Crystal  System  Functional  Remark  IR int. loss (normalized per cell, height-matched single line) [km/mol]
H-covered Si(110)  loss peak (mostly the Si-H stretch of SiH bonded to Ge and two Si) in the infrared difference spectrum (after less before, reacting groups only, field normal to the surface, 20 cm-1 line width) of the step H* + H* → H2(g) (at two bonded surface atoms (Si-H and Ge-H)), 1.3 nm² cell  r2SCAN+rVV10  not checked against measurements; this method's intensities are noisy on Si and Ge, and weak ones by twofold or more; the product may have lower forms  23
α-cristobalite SiO2(101) with 4.9 single silanols per nm²  loss peak (mostly the O-H stretch of OH bonded to Si) in the infrared difference spectrum (after less before, reacting groups only, field normal to the surface, 20 cm-1 line width) of the step O-H* + Mo(NtBu)2(NMe2)2 → O-Mo(NtBu)2(NMe2)* + HNMe2, 1.6 nm² cell  r2SCAN+rVV10  not checked against measurements; the product may have lower forms  2.4